compound & case & method & remark & result \\
\hline
a-In–Ga–Zn–O with cation ratio In:Ga:Zn = 3:1:2 & O atom (bonded to 3 In and 1 Ga; to 2 In and 2 Ga without the defect; 3.57 Å from the defect) at an O vacancy (charge +2; the missing O was bonded to 2 In, 1 Ga and 1 Zn; nearest metals In at 1.9 Å, Ga at 2.0 Å, In at 2.6 Å, In at 2.9 Å and Zn at 3.2 Å) & r²SCAN & such values missed their lab check; a learned potential made the glass; includes a lasting rearrangement of the glass & electric quadrupole coupling constant C_Q of the O-17 nucleus 2.23 MHz; quadrupole asymmetry parameter η 0.52 \\
indium gallium oxide (amorphous, 3 In per 1 Ga) & O atom (bonded to 3 In and 1 Ga; 3.34 Å from the defect) at an O vacancy with one H 2.6 Å away (charge -1; as H on metal; the missing O was bonded to 3 In; the metals nearest to the vacant site are In at 1.6 Å, In at 2.2 Å, In at 2.5 Å, In at 2.8 Å and Ga at 3.0 Å) & r²SCAN & such values missed their lab check; a learned potential made the glass; it may ionize in a larger cell; metals trap two of the electrons, and in HSE06 such forms are almost never as stable as charge +1 & electric quadrupole coupling constant C_Q of the O-17 nucleus 1.22 MHz; quadrupole asymmetry parameter η 0.85 \\
indium zinc oxide (amorphous, 1 In per 2 Zn) & O atom (bonded to 1 In and 3 Zn; to 1 In and 4 Zn without the defect; 2.95 Å from the defect) at interstitial H (charge -1; as a hydroxyl; nearest metals Zn at 2.7 Å, In at 2.7 Å, Zn at 2.8 Å, Zn at 3.1 Å and Zn at 3.1 Å) & LAK on r2SCAN geometries & such values missed their lab check; a learned potential made the glass; it may ionize in a larger cell; metals trap two of the electrons, and in HSE06 such forms are almost never as stable as charge +1; includes a lasting rearrangement of the glass & electric quadrupole coupling constant C_Q of the O-17 nucleus 3.33 MHz \\
amorphous In-Ga-Zn oxide (In:Ga:Zn = 1:4:1) & O atom (bonded to 1 In and 2 Ga; 3.72 Å from the defect) at an O vacancy holding one H (charge +1; as H on metal; the missing O was bonded to 1 In and 3 Ga; nearest metals Ga at 1.9 Å, Ga at 2.1 Å, Ga at 2.5 Å, In at 2.5 Å and Ga at 3.2 Å) & HSE06 on r2SCAN geometries & such values missed their lab check; a learned potential made the glass; the sign means little, as η is near 1 & electric quadrupole coupling constant C_Q of the O-17 nucleus -6.19 MHz \\
indium gallium oxide (amorphous, 2 In per 1 Ga) & O atom (of a hydroxyl; neighbours In at 2.19 Å (which has 6 O), In at 2.20 Å (6 O), In at 2.34 Å (4 O); H at 0.974 Å; 0.97 Å from the defect) at interstitial H (charge -1; as a hydroxyl; nearest metals In at 2.5 Å, Ga at 2.6 Å, In at 2.6 Å, In at 2.7 Å and In at 3.3 Å) & HSE06 on r2SCAN geometries & such values missed their lab check; a learned potential made the glass; metals trap two of the electrons, and in HSE06 such forms are almost never as stable as charge +1 & electric quadrupole coupling constant C_Q of the O-17 nucleus -5.60 MHz; quadrupole asymmetry parameter η 0.61 \\
indium zinc oxide (amorphous, 1 In per 1 Zn) & O atom (of a hydroxyl; neighbours Zn at 1.90 Å (which has 4 O), Zn at 2.03 Å (4 O), In at 2.35 Å (5 O); H at 1.002 Å; 1.0 Å from the defect) at interstitial H (charge +1; as a hydroxyl; nearest metals Zn at 2.5 Å, Zn at 2.5 Å, In at 2.7 Å, In at 3.0 Å and In at 3.0 Å) & r²SCAN & such values missed their lab check; a learned potential made the glass & electric quadrupole coupling constant C_Q of the O-17 nucleus -4.27 MHz; quadrupole asymmetry parameter η 0.08 \\
a-In–Ga–Zn–O with cation ratio In:Ga:Zn = 5:1:6 & O atom (bonded to 1 In and 3 Zn at 1.96 to 2.22 Å), defect-free, quenched sample 7 & r²SCAN & such values missed their lab check; a learned potential made the glass & electric quadrupole coupling constant C_Q of the O-17 nucleus 2.10 MHz; quadrupole asymmetry parameter η 0.46 \\
gallium zinc oxide (amorphous, 1 Ga per 5 Zn) & O atom (bonded to 4 Zn; 2.99 Å from the defect) at interstitial H (charge -1; as H on metal; nearest metals Zn at 1.7 Å, Zn at 2.0 Å, Zn at 2.4 Å, Zn at 2.5 Å and Zn at 2.9 Å) & HSE06 on r2SCAN geometries & such values missed their lab check; a learned potential made the glass; usually not the lowest form at this charge & electric quadrupole coupling constant C_Q of the O-17 nucleus -1.24 MHz \\
low-density non-crystalline InGaZnO$_4$ (mass density 5.24 g/cm³) & O atom (bonded to 1 In and 3 Zn; to 2 In and 2 Zn without the defect; 3.70 Å from the defect) at interstitial H (charge +1; as a hydroxyl; nearest metals Ga at 2.4 Å, Ga at 2.6 Å, In at 2.8 Å, In at 3.1 Å and Zn at 3.3 Å) & r²SCAN & such values missed their lab check; a learned potential made the glass; includes a lasting rearrangement of the glass & electric quadrupole coupling constant C_Q of the O-17 nucleus -2.83 MHz; quadrupole asymmetry parameter η 0.39 \\
a-In–Ga–Zn–O with cation ratio In:Ga:Zn = 1:3:2 & O atom (bonded to 2 Ga and 1 Zn; 3.56 Å from the defect) at an O vacancy holding one H (charge -1; as H on metal; the missing O was bonded to 2 Ga and 2 Zn; nearest metals Ga at 1.8 Å, Zn at 2.2 Å, Ga at 2.4 Å, Zn at 3.3 Å and Ga at 3.6 Å) & HSE06 on r2SCAN geometries & such values missed their lab check; a learned potential made the glass; metals trap two of the electrons, and in HSE06 such forms are almost never as stable as charge +1 & electric quadrupole coupling constant C_Q of the O-17 nucleus -2.78 MHz \\
indium gallium oxide (amorphous, 1 In per 5 Ga) & O atom (bonded to 3 Ga at 1.85 to 1.87 Å) (the higher in coupling of 2 such), defect-free, quenched sample 3 & HSE06 on r2SCAN geometries & such values missed their lab check; a learned potential made the glass & electric quadrupole coupling constant C_Q of the O-17 nucleus 7.18 MHz \\
amorphous In-Zn oxide (In:Zn = 1:3) & O atom (bonded to 2 In and 2 Zn; 2.06 Å from the defect) at interstitial H (charge -1; as a hydroxyl; nearest metals Zn at 2.5 Å, Zn at 2.6 Å, Zn at 2.7 Å, Zn at 2.7 Å and In at 2.9 Å) & LAK on r2SCAN geometries & such values missed their lab check; a learned potential made the glass; it may ionize in a larger cell; metals trap two of the electrons, and in HSE06 such forms are almost never as stable as charge +1; includes a lasting rearrangement of the glass & electric quadrupole coupling constant C_Q of the O-17 nucleus -2.11 MHz \\
amorphous Ga-Zn oxide (Ga:Zn = 5:1) & O atom (bonded to 3 Ga; 3.06 Å from the defect) at an O vacancy (charge +2; the missing O was bonded to 2 Ga and 1 Zn; nearest metals Zn at 2.1 Å, Ga at 2.4 Å, Ga at 2.6 Å, Ga at 2.9 Å and Ga at 3.2 Å) & LAK on r2SCAN geometries & such values missed their lab check; a learned potential made the glass & electric quadrupole coupling constant C_Q of the O-17 nucleus 4.74 MHz \\
indium gallium oxide (amorphous, 1 In per 2 Ga) & O atom (bonded to 3 In and 1 Ga; 3.11 Å from the defect) at interstitial H (charge +1; as a hydroxyl; nearest metals Ga at 2.5 Å, In at 2.6 Å, Ga at 2.6 Å, In at 2.7 Å and In at 2.9 Å) & HSE06 on r2SCAN geometries & such values missed their lab check; a learned potential made the glass & electric quadrupole coupling constant C_Q of the O-17 nucleus 1.43 MHz \\
gallium zinc oxide (amorphous, 1 Ga per 1 Zn) & O atom (bonded to 1 Ga and 3 Zn; 3.24 Å from the defect) at an O vacancy holding two H (charge 0; as two H on metals; the missing O was bonded to 2 Ga and 1 Zn; nearest metals Ga at 1.8 Å, Ga at 1.9 Å, Zn at 2.4 Å, Zn at 2.6 Å and Ga at 3.4 Å) & LAK on r2SCAN geometries & such values missed their lab check; a learned potential made the glass; includes a lasting rearrangement of the glass & electric quadrupole coupling constant C_Q of the O-17 nucleus 1.57 MHz \\
a-In–Ga–Zn–O with cation ratio In:Ga:Zn = 3:1:1 & O atom (bonded to 2 In and 1 Zn; 3.42 Å from the defect) at interstitial H (charge -1; as a hydroxyl; nearest metals Zn at 2.6 Å, In at 2.9 Å, In at 2.9 Å, Ga at 3.0 Å and In at 3.1 Å) & LAK on r2SCAN geometries & such values missed their lab check; a learned potential made the glass; it may ionize in a larger cell; metals trap two of the electrons, and in HSE06 such forms are almost never as stable as charge +1 & electric quadrupole coupling constant C_Q of the O-17 nucleus 5.21 MHz \\
a-In–Ga–Zn–O with cation ratio In:Ga:Zn = 1:2:1 & O atom (bonded to 1 In, 1 Ga and 1 Zn; 3.10 Å from the defect) at an O vacancy holding one H (charge +1; as H on metal; the missing O was bonded to 2 In, 1 Ga and 1 Zn; nearest metals Zn at 2.0 Å, In at 2.2 Å, In at 2.3 Å, Ga at 2.5 Å and In at 3.3 Å) & HSE06 on r2SCAN geometries & such values missed their lab check; a learned potential made the glass & electric quadrupole coupling constant C_Q of the O-17 nucleus 2.76 MHz \\
amorphous Ga-Zn oxide (Ga:Zn = 2:1) & O atom (bonded to 3 Ga and 1 Zn; 2.76 Å from the defect) at an O vacancy holding one H (charge +1; as H on metal; the missing O was bonded to 2 Ga and 2 Zn; nearest metals Ga at 1.7 Å, Ga at 2.2 Å, Zn at 2.5 Å, Zn at 2.5 Å and Zn at 2.9 Å) & LAK on r2SCAN geometries & such values missed their lab check; a learned potential made the glass & electric quadrupole coupling constant C_Q of the O-17 nucleus -2.67 MHz \\
amorphous In-Zn oxide (In:Zn = 5:1) & O atom (bonded to 2 In and 1 Zn; to 3 In without the defect; 1.69 Å from the defect) at interstitial H (charge -1; as a hydroxyl; nearest metals Zn at 2.2 Å, In at 2.3 Å, In at 2.6 Å, In at 2.8 Å and In at 3.4 Å) & LAK on r2SCAN geometries & such values missed their lab check; a learned potential made the glass; it may ionize in a larger cell; metals trap two of the electrons, and in HSE06 such forms are almost never as stable as charge +1 & electric quadrupole coupling constant C_Q of the O-17 nucleus 3.70 MHz \\
a-In–Ga–Zn–O with cation ratio In:Ga:Zn = 1:1:4 & O atom (bonded to 1 Ga and 3 Zn; 3.37 Å from the defect) at an O vacancy (charge +2; the missing O was bonded to 1 Ga and 3 Zn; nearest metals Ga at 1.8 Å, Zn at 2.0 Å, Zn at 2.3 Å, Zn at 2.5 Å and Ga at 2.9 Å) & LAK on r2SCAN geometries & such values missed their lab check; a learned potential made the glass & electric quadrupole coupling constant C_Q of the O-17 nucleus -1.79 MHz \\
amorphous In-Ga-Zn oxide (In:Ga:Zn = 3:2:1) & O atom (bonded to 2 In and 1 Ga; 2.06 Å from the defect) at an O vacancy with one H 2.0 Å away (charge -1; as H on metal; the missing O was bonded to 3 In and 1 Ga; the metals nearest to the vacant site are Ga at 1.8 Å, In at 1.8 Å, In at 2.2 Å, In at 2.4 Å and Ga at 3.8 Å) & HSE06 on r2SCAN geometries & such values missed their lab check; a learned potential made the glass; it may ionize in a larger cell; metals trap two of the electrons, and in HSE06 such forms are almost never as stable as charge +1 & electric quadrupole coupling constant C_Q of the O-17 nucleus 6.62 MHz \\
a-In–Ga–Zn–O with cation ratio In:Ga:Zn = 4:1:1 & O atom (bonded to 3 In and 1 Zn; 3.12 Å from the defect) at an O vacancy (charge +2; the missing O was bonded to 3 In and 2 Zn; nearest metals In at 2.3 Å, Zn at 2.5 Å, In at 2.5 Å, Zn at 2.5 Å and In at 2.6 Å) & LAK on r2SCAN geometries & such values missed their lab check; a learned potential made the glass; includes a lasting rearrangement of the glass & electric quadrupole coupling constant C_Q of the O-17 nucleus 1.82 MHz \\
gallium zinc oxide (amorphous, 1 Ga per 2 Zn) & O atom (neighbours Zn at 1.88 Å (which has 4 O), Zn at 1.89 Å (3 O), Zn at 1.91 Å (4 O); 3.21 Å from the defect) at an O vacancy (charge 0; the missing O was bonded to 1 Ga and 3 Zn; nearest metals Zn at 1.6 Å, Zn at 1.7 Å, Ga at 1.8 Å, Zn at 2.3 Å and Zn at 3.5 Å) & r²SCAN & such values missed their lab check; a learned potential made the glass & electric quadrupole coupling constant C_Q of the O-17 nucleus 4.62 MHz; quadrupole asymmetry parameter η 0.34 \\
a-In–Ga–Zn–O with cation ratio In:Ga:Zn = 1:1:2 & O atom (bonded to 1 Ga and 2 Zn; 3.74 Å from the defect) at an O vacancy holding two H (charge +2; as one H on metal and a hydroxyl; the missing O was bonded to 1 Ga and 2 Zn; nearest metals Ga at 1.9 Å, Zn at 2.0 Å, Zn at 2.5 Å, Ga at 3.3 Å and Zn at 3.4 Å) & HSE06 on r2SCAN geometries & such values missed their lab check; a learned potential made the glass & electric quadrupole coupling constant C_Q of the O-17 nucleus 3.09 MHz \\